Co4 Mn1(110) slab (I4/m, #87), 11.6 Å thick layer
functional: r2SCAN meta-GGA
surface energy: 2.49 J/m²

CsICl6 (R-3m), (11-20) surface, 15.0 Å film
functional: HSE06 hybrid DFT
calculated band gap: 3.07 eV

Mn1 Ni6 Zn1 (P-6m2, #187), neutral O<sub>i</sub> defect, relative to the pure elements, supercell of 24 atoms
functional: DFT (PBEsol)
formation energy: -0.01 eV

Cu3 Ni1(100) slab (I4/mmm, #139), 7.1 Å thick layer
functional: HISS
remark: doubtful: it includes the strain energy of another functional's geometry
surface energy: 1.63 J/m²

Br1 Po1 Sb1 (P3m1, #156), Sc<sub>Po</sub> defect, 1 out of 9
functional: r²SCAN+D3(BJ)
mean distance from the doped site to its 3 nearest neighbours: 2.575 Å
change in volume per atom: -0.278 %

Nb1 S4 W1 (Cm, #8), vanadium substituting for niobium (site 1 of 2), 1 out of 6
functional: DFT-LDA
remark: doubtful: it includes the strain energy of another functional's geometry
substitution energy: 0.61 eV

HfGeS (P4/nmm), (100) surface, 3.6 Å film
functional: HSE06 hybrid DFT
work function: 4.48 eV

Ag1 Pd1 S4(010) slab (P2/c, #13), 7.7 Å thick layer
functional: vdW-DF-cx
work function: 5.17 eV

Ga2 O7 Ti2 (P2<sub>1</sub>/c, #14), neutral Ga<sub>Ti</sub> defect, 44-site supercell
functional: HSE06 hybrid DFT
calculated widest gap near the Fermi level: 3.736 eV
calculated gap between filled and empty levels: 0.993 eV
net spin moment of the cell: 1 μB
largest spin moment on one atom: 0.659 μB

Cd1 Mg1 O5 Zn3 (P1, #1)
functional: DFT (PBEsol)
mean electron effective mass: 0.15 electron masses

α-Rb<sub>2</sub>Te(110) slab, 9.4 Å thick layer
functional: BEEF-vdW
calculated smallest direct gap: 1.269 eV

Pd2 W1(100) slab (Immm, #71), 6.9 Å thick layer
functional: DFT (PBEsol)
density of states within about 0.2 eV of the Fermi level: 0.932 states/eV per atom